Calculated properties

amorphous Ga-Zn mixed oxide with a molar Ga-to-Zn ratio of 1:5, O atom (bonded to 1 Ga and 3 Zn; 3.66 Å from the defect) at interstitial H (charge +1; as a hydroxyl; nearest metals Zn at 2.3 Å, Zn at 2.4 Å, Zn at 2.4 Å, Ga at 2.6 Å and Zn at 3.1 Å) by r2SCAN (remark: not checked against measurements; a learned potential made the glass; includes a lasting rearrangement of the glass; without the cell's charged background, about 0.2 eV higher per unit of positive charge; with the core hole its sign may differ) → initial-state O 1s core-level binding energy shift relative to the O average in the defect-free film 0.31 eV, initial-state O 1s core-level binding energy shift relative to the same atom in the defect-free structure 0.10 eV
bare C54-phase TiSi₂(001), O atom (in C3CoO3; bonded to C, and to Ti of the surface; O-C 1.18 Å, O-surface Ti 2.43 Å) of reacted Co(CO)3(NO) (split into C3CoO3 (on Si and Ti), N (on Si and Ti) and O (on Si and Ti)), at a coverage of 0.64/nm² by PBEsol ΔSCF on r2SCAN+rVV10 geometries (remark: not checked against measurements; the thin slab distorts; the surface is metastable, as it has a lower form; other products may be lower) → BE(O 1s) + Φ(adsorbate-free surface) − BE(O 1s, O bonded to C in Co(CO)₃(NO) gas) -3.45 eV
gaseous FeF, name: iron monofluoride by G0W0@ωB97X-D3(BJ)//ωB97X-D3(BJ) (remark: not checked against measurements; a ground state's spin is unsure) → ionization energy of occupied level 1, counted from the highest, degenerate levels grouped 8.2 eV, ionization energy of occupied level 2, counted from the highest, degenerate levels grouped 10.3 eV, ionization energy of occupied level 3, counted from the highest, degenerate levels grouped 13.0 eV, ionization energy of occupied level 4, counted from the highest, degenerate levels grouped 13.3 eV, ionization energy of occupied level 5, counted from the highest, degenerate levels grouped 13.5 eV, ionization energy of occupied level 6, counted from the highest, degenerate levels grouped 14.3 eV
rearranged form of α-cristobalite SiO2(101) with NH2, recoil ejection of Si(NH2) from the surface, 25.7 eV center-of-mass recoil of Si(NH₂) along the outward normal, with its Si atom 2.35 Å below the highest atom and 3 Si-O bonds to the substrate, cell area 1.63 nm², T = 0 K, one trajectory by r2SCAN molecular dynamics → outward normal displacement Δz of Si(NH₂) at 54.18 fs 3.52 Å, outward normal displacement Δz of Si(NH₂) at 66.18 fs 4.02 Å
a-HfO₂ (6.7 OH/nm²), loss peak (mostly the O-H stretch of hydrogen-bonded OH bonded to Hf) in the infrared difference spectrum (after less before, reacting groups only, field normal to the surface, 20 cm-1 line width) of the step O-H* + MoO2Cl2 → O-MoO2Cl* + HCl, 1.2 nm² supercell by r2SCAN+rVV10 (remark: such values missed their lab check in r2SCAN+rVV10; one small patch, and a learned potential made the glass; the product may have lower forms) → harmonic vibrational frequency 3644 cm-1
bromellite (beryllium oxide), Ga incorporated on the Be sublattice (GaBe), q = -1, defect density 1×10²⁰ cm⁻³, without phonon-carrier scattering by PBEsol (partly with r2SCAN force constants) + T-matrix and Boltzmann transport (remark: the same calculation in r2SCAN missed its lab check on dopants that give free carriers; the defect's scattering is probably a little low) → mode-averaged phonon-defect scattering rate at ν = 3 THz 540 ns⁻¹, mode-averaged phonon-defect scattering rate at ν = 4 THz 88 ns⁻¹, mode-averaged phonon-defect scattering rate at ν = 6 THz 110 ns⁻¹, mode-averaged phonon-defect scattering rate at ν = 8 THz 180 ns⁻¹, mode-averaged phonon-defect scattering rate at ν = 12 THz 180 ns⁻¹, mode-averaged phonon-defect scattering rate at ν = 16 THz 190 ns⁻¹
wurtzite gallium nitride, Li–F complex (Li_{Ga}–Fᵢ), -2 charge state, S = 1/2, symmetry close to Cs by HSE06 → net unpaired spin on all fluorine atoms combined 0.08 electrons, net unpaired spin on all gallium atoms combined -0.01 electrons, net unpaired spin on all lithium atoms combined 0.00 electrons, net unpaired spin on all nitrogen atoms combined 0.93 electrons
interstitial C near the Si₄O₅N₂/Si(001) interface, 0.7 Å into the Si from interface 2, bonded to 1 H + 3 Si at charge +2, bonded to 3 Si at charge -2, Fermi level at the VBM of Si, against graphite by HSE06 (remark: one site in one model; not checked against measurements) → defect formation energy in charge state 0 2.18 eV
tetragonal SrTiO3 [I4/mcm], Na on Sr's site next to Sc on Ti's site, charge -1, spin 1/2, about C1 symmetry, nucleus: Na with 9 O at 2.52 to 2.89 Å, part of the defect, 2.74 Å from the atom with the most spin by PBEsol on HSE06 geometries (remark: this charge is never the stable one; some of the distortion may be the host's own) → CQ(²³Na) 0.57 MHz, site spin magnetisation (Voronoi-cell integration) -0.001 electrons
Ta on W's site in free-standing monolayer WS2 (2H) under 4% biaxial tension by rev-vdW-DF2 (remark: not checked against measurements) → E_f (q = 0) relative to bcc Ta and bcc W -1.02 eV
beta-Ga2O3 [C2/m], Li on Ga's site next to N on O's site, charge +2, spin 1/2, on the Ga site with 4 O at a mean 1.84 Å and the O site with 3 Ga at a mean 1.87 Å, about C1 symmetry, nucleus: Ga with 4 O at 1.83 to 1.88 Å, 5.49 Å from the atom with the most spin by r2SCAN on HSE06 geometries → CQ(⁶⁹Ga) 14.3 MHz, site spin magnetisation (Voronoi-cell integration) 0.001 electrons
outward migration of nitrogen at W(110), 10.5 at./nm² of adsorbed N (6 per simulation cell), weakest-bound atom migrating from the deeper (2.15–4.3 Å) to the shallower (≤ 2.15 Å) subsurface region, most stable site in each, others as surface spectators by BEEF-vdW + harmonic transition-state theory on rescaled rev-vdW-DF2 geometries and vibrations (remark: not checked against measurements) → decimal logarithm of the rate constant k in reciprocal seconds at 200 °C 0.2, decimal logarithm of the rate constant k in reciprocal seconds at 300 °C 2.5, decimal logarithm of the rate constant k in reciprocal seconds at 400 °C 4.0
elementary step CH₃CH₂I* ⟶ CH₂CH₂I* + H* on a Ru(0001) surface precovered with hexafluoroacetylacetonate at 1.3 nm⁻², 1.59 nm² cell, hfac: hexafluoroacetylacetonate by harmonic transition-state theory on optB88-vdW//rev-vdW-DF2 (remark: the same calculation in rev-vdW-DF2 missed its lab check on clean surfaces' barriers; any barrier to entering the layer is left out; may be too fast, as any rise to the separated fragments isn't counted; a reactant or product has no intact minimum; further bonds break past the saddle) → log10(sr) at 300 °C, with sr the reactive sticking coefficient without blocking by the layer 0.0
SiCl₃CH₂CH₃ + Zn(C₂H₅)₂ → SiCl₂(CH₂CH₃)₂ + Zn(C₂H₅)Cl (gas-phase ligand exchange) by ωB97X-D3(BJ) → r(Si–C) for the bond formed in the first product 1.85 Å, Mayer bond order of the first product's new silicon–carbon bond 1.12, charge on Si in the first product from Hirshfeld population analysis 0.37 e, newly formed Zn–Cl bond distance in product 2 2.11 Å, Mayer bond order of the new Zn-Cl bond in the second product 1.02, Zn Hirshfeld charge (product 2) 0.50 e
clean Ta(110), surface Ta atom (bonded to 10 Ta, and to F of the adsorbate; 0.1 Å above the adsorbate-free surface's top heavy atom; one of 4 alike) beside reacted XeF2 (split into Xe (with no bond to the surface) and 2 × F (on Ta)), at a coverage of 0.81/nm² by r2SCAN ΔSCF on r2SCAN+rVV10 geometries (remark: its lab check passed, but had no case like this; other products may be lower) → Ta 4f7/2 BE (vs. EF, one-point calibration to experiment) 22.20 eV, Ta 4f7/2 core-level shift with respect to the substrate line 0.63 eV, initial-state contribution to the Ta 4f7/2 core-level shift relative to the substrate peak 0.77 eV, final-state (screening) contribution to the Ta 4f7/2 binding energy shift from the substrate line -0.14 eV
Co [Fm-3m], Mn-H pair (Mn on Co's site and interstitial H), 108-site supercell, 1.84 Å apart, sharing 4 host neighbours, H beside 5 Co by r2SCAN → closest H-Co contact 1.77 Å
amorphous indium gallium zinc oxide with an atomic ratio of In:Ga:Zn = 1:1:2, O atom (bonded to 1 In, 1 Ga and 1 Zn; to 1 In, 1 Ga and 2 Zn without the defect; 3.16 Å from the defect) at an O vacancy with one H 4.8 Å away (charge -1; as H on metal; the missing O was bonded to 1 In and 2 Zn; the metals nearest to the vacant site are In at 1.4 Å, Zn at 2.0 Å, Zn at 2.5 Å, Zn at 3.1 Å and Zn at 3.3 Å) by r2SCAN (remark: such values missed their lab check; a learned potential made the glass; metals trap two of the electrons, and in HSE06 such forms are almost never as stable as charge +1) → nuclear quadrupole coupling constant C_Q of ¹⁷O -5.17 MHz, ηQ 0.86
amorphous Ga-Zn oxide (Ga:Zn = 1:2), O atom (bonded to 1 Ga and 2 Zn; 2.79 Å from the defect) at an O vacancy holding one H (charge -1; as H on metal; the missing O was bonded to 1 Ga and 2 Zn; nearest metals Zn at 1.3 Å, Zn at 2.0 Å, Ga at 2.7 Å, Ga at 3.2 Å and Ga at 3.4 Å) by LAK on r2SCAN geometries (remark: such values missed their lab check; a learned potential made the glass; metals trap two of the electrons, and in HSE06 such forms are almost never as stable as charge +1) → nuclear quadrupole coupling constant C_Q of ¹⁷O 4.39 MHz
aqueous-phase oxidation of the Ge-H bond in the GeH₂(GeH₃)-H cluster model of Ge by the ClO⁻ anion, microsolvated by 3 additional waters, 1 mol/L etchant, concerted oxidation by r2SCAN-D4/SMD//B3LYP-D4 (remark: this method missed its lab check) → ΔG of the reactant complex vs. separated reactants (25 °C) 30.8 kJ/mol, Gibbs energy of the transition state relative to the separated reactants (Ge-O forms, H-O forms, Ge-H breaks and O-Cl breaks, 25 °C) 79.1 kJ/mol, Gibbs energy ΔG of the post-reactive complex relative to the reactants at infinite separation (25 °C) -312.6 kJ/mol
aqueous cleavage of the Si-P bond in SiF₃-PH₂ (cluster model of phosphorus-doped silicon) by OH⁻, extra explicit waters: 3, etchant: 1 M, mechanism: associative by PBE0-D3(BJ)/SMD//B3LYP-D4 (remark: this method missed its lab check) → activation free energy at 25 °C (largest rise from the reactants or any earlier minimum) 55.0 kJ/mol, log10 of the Eyring rate constant per bond (s⁻¹) at 25 °C and 1 M etchant 3.2
rutile tin dioxide [P4₂/mnm], Li interstitial (Liᵢ), +1 charge state, 1 × 10²⁰ defects per cm³, excluding scattering by free carriers, isotropic average by r2SCAN + T-matrix and Boltzmann transport (remark: this method missed its lab check on dopants that give free carriers; the defect's scattering is probably a little low) → reduction in lattice thermal conductivity at 300 K 15 %, defect-induced thermal resistivity at 300 K 3.8 m K/kW
HfO₂ with the monoclinic P21/c structure and dual cation substitution by Ca (3.12%) and Mo (3.12%), zero pressure, one Hf₃₀CaMoO₆₄ SQS by LDA (remark: not checked against measurements) → ε∞ (mean) 5.14
WO₂_ad on the Si termination of tetragonal WSi₂(112) already bearing O adatoms at an areal density of 12.9 nm⁻², 1.24 nm² surface supercell by optB88-vdW//rev-vdW-DF2 (remark: the same calculation in rev-vdW-DF2 missed its lab check on clean surfaces; the surface itself rearranges; the layer rearranges into a higher form than its reference, and a lower one may exist; may include a further rebuilding of the surface) → Ead (negative = bound) -3.99 eV
the reaction AlH(CH3)I* → Al(CH3)I* + H* on Al/Cu-terminated θ-CuAl2(101) by r2SCAN+rVV10//rev-vdW-DF2 (remark: this method puts whole depositions too far uphill) → ΔE of reaction with adsorbates at infinite separation -0.15 eV
OH-terminated amorphous Ta₂O₅ (4.7 OH nm⁻²), C atom (in C8H20N2OTa; bonded to 3 H and C; C-C 1.52 Å) of the adsorbed product of the step O-Ta(NtBu)(NEt2)2* + H2O → O-Ta(NtBu)(NEt2)(OH)* + HNEt2 (earlier: Ta(NtBu)(NEt2)3 binds at O-H and loses NEt2 as HNEt2), at a coverage of 0.79/nm² by PBEsol ΔSCF on r2SCAN+rVV10 geometries (remark: not checked against measurements; one small patch, and a learned potential made the glass; the surface is metastable, as it has a lower form; the product may have lower forms) → core-level C 1s binding-energy shift (relative to C bonded to 3 H and C in gaseous Ta(NtBu)(NEt2)3, C-C 1.53 Å) -0.06 eV
ordered Hf₀.₅Zr₀.₅O₂ [Pc], N–Y complex (NO–YZr), polar orthorhombic phase, Hf and Zr in alternate (001) planes, charge +3, spin 1/2, on the O site with 1 Hf and 2 Zr at a mean 2.11 Å, about C1 symmetry, nucleus: O with 1 N at 1.33 Å, 2 Hf at 2.24 to 2.25 Å and 1 Zr at 2.69 Å, 1.33 Å from the atom with the most spin by DD-PBE0 on HSE06 geometries → isotropic ¹⁷O HFCC -20.8 MHz, anisotropic ¹⁷O hyperfine coupling constant b (A∥ = a + 2b) -39.1 MHz, ¹⁷O quadrupole coupling constant -11.5 MHz, site spin magnetisation (Voronoi-cell integration) 0.213 electrons
the reaction CH2CH2NH2* → CHCH2NH2* + H* on Co/Si-terminated CoSi2(110) by harmonic transition-state theory on r2SCAN+rVV10//rev-vdW-DF2 (remark: the same calculation in rev-vdW-DF2 missed its lab check on barriers) → 200 °C forward rate constant, log10(k/s⁻¹) 5.4, 300 °C forward rate constant, log10(k/s⁻¹) 6.7, 400 °C forward rate constant, log10(k/s⁻¹) 7.7, log10 of the reverse rate constant in s⁻¹ at 300 °C, per site at unit coverages 6.5
excess Rh atom in non-crystalline Nb₂O₅, total charge -1, EF halfway between the band edges, sample mean over cells with the metal at each cell's lowest-energy site by r2SCAN+rVV10 on r2SCAN geometries (remark: not checked against measurements; a learned potential made the glass; the glass settled further in some cells) → E_sol (ref. bulk Rh) 2.79 eV, dissolution energy with respect to a free Rh atom -3.00 eV
dinickel silicide [Pnma], He trapped at a vacancy of Si, He at a site neighboring 10 Ni by r2SCAN → closest He-Ni contact 2.29 Å, off-centre distance of helium from the closest ideal silicon site (vacated) 0.06 Å
luzonite-type Ga₀.₇₅Al₀.₂₅As, Zn interstitial (Znᵢ), alloy with an ordered atomic arrangement by DD-RSH-CAM (remark: the guest may have taken a host atom's site) → nearest-neighbor Zn-As distance (charge state 0) 2.36 Å
hexagonal lanthanum oxide, N–vacancy complex (NO–VLa), charge -3, spin 1/2, on the O site with 6 La at a mean 2.73 Å, about C1 symmetry, nucleus: La with 6 O at 2.38 to 2.75 Å and 1 N at 2.74 Å, 2.74 Å from the atom with the most spin, mean of 2 alike by PBEsol on HSE06 geometries (remark: the isotropic part lacks core polarization) → isotropic HFCC for lanthanum-139 -12.6 MHz, b(¹³⁹La) (A∥ = a_iso + 2b) 1.74 MHz
RuCl₄* + H* → RuCl₃* + HCl* on RuAl(100) (Al termination, precovered with 16.7 H per nm²), 1.07 nm² surface supercell by optB88-vdW//rev-vdW-DF2 (remark: the same calculation in rev-vdW-DF2 missed its lab check on clean surfaces' barriers; the barrier may be too high, as the path starts above the reactants' lowest state; the layer rearranges into a higher form than its reference, and a lower one may exist; only an estimate, as no saddle converged; the clean surface's value is doubtful; further bonds break past the saddle) → TS energy shift, covered minus clean surface, gas-referenced 1.19 eV